DFT results

At the r²SCAN+rVV10 level, a single Nb adatom at a close-packed step of Al(100) (remark: this method missed its lab check on barriers; the adatom is metastable, as it's lower once it enters or rearranges the surface; it may sink or react before it hops; functionals disagree on its spin) shows an energy barrier for hops parallel to the step, at its lower edge of 0.326 eV, a barrier for adatom descent by rolling over the step edge, from the upper-edge site of 1.772 eV and a step-down diffusion barrier via atomic exchange, relative to the upper-edge site of 0.087 eV.